Crystal; Symmetry; Method; Result; experiment
AgMg2InTe4; I-42m; Boltzmann equation in r2SCAN; "Wigner coherence term as a fraction of the total lattice thermal conductivity at room temperature (r2SCAN, Boltzmann transport) 2.48 %; κL anisotropy (max/min) at room temperature from the r²SCAN phonon BTE 1.07; lattice thermal conductivity along the least conductive direction at room temperature (BTE, r2SCAN) 2.68 W/m-K; mean phonon Γ/ω at room temperature (r2SCAN BTE) 1.56 %; avg. lattice thermal conductivity (LTC) at room temperature with the r2SCAN meta-GGA 2.8 W/m-K"; -
CdZnS2; P-4m2; Boltzmann equation in r2SCAN; "Wigner coherence term as a fraction of the total lattice thermal conductivity at room temperature (r2SCAN, Boltzmann transport) 0.43 %; κL anisotropy (max/min) at room temperature from the r²SCAN phonon BTE 1.09; κ_lat along the lowest-conductivity axis (T = 300 K, r²SCAN) 13.3 W/m-K; mean phonon Γ/ω at room temperature (r2SCAN BTE) 1.11 %; directionally averaged lattice thermal conductivity κL at room temperature from the r2SCAN phonon BTE 14.08 W/m-K"; -
CuPS; Pnma; Boltzmann equation in r2SCAN; "Wigner coherence term as a fraction of the total lattice thermal conductivity at room temperature (r2SCAN, Boltzmann transport) 1.50 %; mean phonon Γ/ω at room temperature (r2SCAN BTE) 1.86 %"; -
27R-SiC; -; Boltzmann equation in r2SCAN; "Wigner coherence term as a fraction of the total lattice thermal conductivity at room temperature (r2SCAN, Boltzmann transport) 0.38 %; κL anisotropy (max/min) at room temperature from the r²SCAN phonon BTE 1.27; lattice thermal conductivity along the least conductive direction at room temperature (BTE, r2SCAN) 313.68 W/m-K; mean phonon Γ/ω at room temperature (r2SCAN BTE) 0.13 %; directionally averaged lattice thermal conductivity κL at room temperature from the r2SCAN phonon BTE 370.12 W/m-K; isotropically averaged lattice contribution to the thermal conductivity for a crystallite size of 20 nm at room temperature (DFT, r2SCAN) 31.2 W/m-K"; SiC (phase not stated): thermal conductivity = 4.9 W/(cm K) (approximate)
chalcopyrite MgSnAs2; -; Boltzmann equation in r2SCAN; "Wigner coherence term as a fraction of the total lattice thermal conductivity at room temperature (r2SCAN, Boltzmann transport) 1.00 %; κL anisotropy (max/min) at room temperature from the r²SCAN phonon BTE 1.06; lattice thermal conductivity along the least conductive direction at room temperature (BTE, r2SCAN) 13.71 W/m-K; mean phonon Γ/ω at room temperature (r2SCAN BTE) 0.70 %; avg. lattice thermal conductivity (LTC) at room temperature with the r2SCAN meta-GGA 14.0 W/m-K"; -
Lu3BO6; Cmc21; Boltzmann equation in r2SCAN; "Wigner coherence term as a fraction of the total lattice thermal conductivity at room temperature (r2SCAN, Boltzmann transport) 6.59 %; ratio of the largest to the smallest principal lattice thermal conductivity at room temperature calculated with r2SCAN 2.4; κ_lat along the lowest-conductivity axis (T = 300 K, r²SCAN) 3.27 W/m-K; mean fractional phonon linewidth ⟨Γ/ω⟩ at room temperature from r²SCAN 1.6 %; directionally averaged lattice thermal conductivity κL at room temperature from the r2SCAN phonon BTE 5.32 W/m-K"; -
CaNb2O4; Pbcm; Boltzmann equation in r2SCAN; "Wigner coherence term as a fraction of the total lattice thermal conductivity at room temperature (r2SCAN, Boltzmann transport) 1.34 %; κL anisotropy (max/min) at room temperature from the r²SCAN phonon BTE 3.01; lattice thermal conductivity along the least conductive direction at room temperature (BTE, r2SCAN) 11.44 W/m-K; mean phonon Γ/ω at room temperature (r2SCAN BTE) 0.55 %; avg. lattice thermal conductivity (LTC) at room temperature with the r2SCAN meta-GGA 25.95 W/m-K"; -
In4Se3; Pnnm; Boltzmann equation in r2SCAN+rVV10; "Wigner coherence term as a fraction of the total lattice thermal conductivity at room temperature (r2SCAN, Boltzmann transport) 16.00 %; κL anisotropy (max/min) at room temperature from the r²SCAN phonon BTE 2.13; lattice thermal conductivity along the least conductive direction at room temperature (BTE, r2SCAN) 0.56 W/m-K; mean phonon Γ/ω at room temperature (r2SCAN BTE) 3.60 %; directionally averaged lattice thermal conductivity κL at room temperature from the r2SCAN phonon BTE 0.81 W/m-K"; thermal conductivity = 1 W/(m K) (polycrystal, 298 K, spark plasma sintered, micron-sized grains)
Cd2GeSiAs4; I-4; Boltzmann equation in r2SCAN; "Wigner coherence term as a fraction of the total lattice thermal conductivity at room temperature (r2SCAN, Boltzmann transport) 1.00 %; κL anisotropy (max/min) at room temperature from the r²SCAN phonon BTE 1.08; lattice thermal conductivity along the least conductive direction at room temperature (BTE, r2SCAN) 6.66 W/m-K; mean phonon Γ/ω at room temperature (r2SCAN BTE) 1.20 %; avg. lattice thermal conductivity (LTC) at room temperature with the r2SCAN meta-GGA 7 W/m-K"; -
wurtzite-kesterite Cu2ZnSnS4; -; Boltzmann equation in r2SCAN; "Wigner coherence term as a fraction of the total lattice thermal conductivity at room temperature (r2SCAN, Boltzmann transport) 2.00 %; κL anisotropy (max/min) at room temperature from the r²SCAN phonon BTE 1.11; lattice thermal conductivity along the least conductive direction at room temperature (BTE, r2SCAN) 8.00 W/m-K; mean phonon Γ/ω at room temperature (r2SCAN BTE) 2.24 %; avg. lattice thermal conductivity (LTC) at room temperature with the r2SCAN meta-GGA 8.37 W/m-K"; Cu2ZnSnS4 (I-4): thermal conductivity = 4.72 W/(m K) (300 K)
Zn3BeO4; I-42m; Boltzmann equation in r2SCAN; "Wigner coherence term as a fraction of the total lattice thermal conductivity at room temperature (r2SCAN, Boltzmann transport) 0.89 %; κL anisotropy (max/min) at room temperature from the r²SCAN phonon BTE 1.10; lattice thermal conductivity along the least conductive direction at room temperature (BTE, r2SCAN) 21.62 W/m-K; mean phonon Γ/ω at room temperature (r2SCAN BTE) 0.90 %; avg. lattice thermal conductivity (LTC) at room temperature with the r2SCAN meta-GGA 23.0 W/m-K"; -
Li2BaSiTe4; I-42m; Boltzmann equation in r2SCAN; "Wigner coherence term as a fraction of the total lattice thermal conductivity at room temperature (r2SCAN, Boltzmann transport) 3.74 %; κL anisotropy (max/min) at room temperature from the r²SCAN phonon BTE 1.31; lattice thermal conductivity along the least conductive direction at room temperature (BTE, r2SCAN) 1.60 W/m-K; mean phonon Γ/ω at room temperature (r2SCAN BTE) 2.55 %; directionally averaged lattice thermal conductivity κL at room temperature from the r2SCAN phonon BTE 1.93 W/m-K"; -